{"formula": "C3NTi2Zr2", "sg": "R-3m", "xc": "SCAN+rVV10", "volume [Å^3/atom]": 11.4}